Calculated properties

hybrid DFT (HSE06) gives a N vacancy defect in h-BN (at the measured lattice, charge 0, spin 1/2, about Cs symmetry, nucleus: B with 2 N at 1.44 Å, with the most spin) a ¹¹B nuclear quadrupole coupling eQV_zz/h of 3.26 MHz, an asymmetry parameter η of 0.68, a Voronoi atomic spin population ρ of 0.368 electrons, a s-projected spin magnetization within the atom's PAW sphere of 0.056 electrons and a local p-channel spin population (PAW-sphere projection) of 0.148 electrons. r2SCAN on HSE06 geometries predicts that substitutional N neighboring substitutional B in Si (charge -1, spin 1/2, about C3v symmetry, nucleus: B with 3 Si at 2.01 Å, part of the defect and with the most spin) (remark: sensitive to the k-mesh) has a ¹¹B nuclear quadrupole coupling eQV_zz/h of 2.48 MHz and a Voronoi atomic spin population ρ of 0.404 electrons. hybrid DFT (HSE06) gives an interstitial Cu atom neighboring B at the Si position in low quartz (SiO$_{2}$) (charge +1, spin 1/2, about C1 symmetry, nucleus: B with 4 O at 1.39 to 1.59 Å and 1 Cu at 2.53 Å, part of the defect, 2.53 Å from the atom with the most spin) a ¹¹B nuclear quadrupole coupling eQV_zz/h of -1.71 MHz, an asymmetry parameter η of 0.80, a Voronoi atomic spin population ρ of -0.002 electrons, a s-projected spin magnetization within the atom's PAW sphere of -0.001 electrons and a local p-channel spin population (PAW-sphere projection) of -0.002 electrons.